PtGeIrAsS₂ in Pca2₁, orthorhombic
functional: an optimally tuned hybrid (PBE-based, with a spin-orbit correction)
calculated Eg,dir − Eg,fund (OT hybrid functional): 0.06 eV

LaYB₂O₆ in P2₁/c, monoclinic
functional: DFT-r2SCAN
K0: 92 GPa

Cu₃Pd₄H₃ in I4mm, tetragonal
functional: r2SCAN+rVV10
volume per atom: 10.1 A^3/atom

rock-salt MgSe in Fm-3m
functional: DFT-r2SCAN
phononic thermal conductivity κph parallel to the crystallographic a axis at 300 K from the BTE at the r2SCAN level: 10.68 W/(m K)
r2SCAN lattice thermal conductivity κL in the b direction at 300 K from the phonon Boltzmann equation: 10.68 W/(m K)
c-axis lattice thermal conductivity at 300 K from the Boltzmann transport equation with r2SCAN: 10.68 W/(m K)
mean free path above which phonons carry half of the heat at 300 K (Boltzmann transport, r²SCAN): 85.6 nm
isotopically pure average lattice thermal conductivity at 300 K (r2SCAN, BTE): 11.04 W/(m K)
τ_4ph⁻¹/τ_tot⁻¹ for heat-carrying modes (r2SCAN-BTE, T = 300 K): 20.6 %

SrMnSn in P4/nmm
functional: DFT-r2SCAN
maximum local moment m_max: 4.23 Bohr magnetons
magnetization: 0.00 T
min(E_non-FM) − EFM: -197 meV per magnetic atom

Ta₂Gd₂O₅N₂ in I4₁22, tetragonal
functional: DFT-HSE06
calculated Eg^dir: 3.93 eV

Zn₂CsP₂ in I4/mmm, tetragonal
functional: DFT-r2SCAN
mass per unit volume: 4.54 g/cm^3
decomposition energy ΔEd (compound minus competing phases): 70 meV per atom
atomization energy per atom: 2.48 eV/atom
N(EF): 0.37 per eV per atom

Ag₃NOF₁₀ in P1, triclinic
functional: DFT-HSE06
calculated energy band gap: 2.47 eV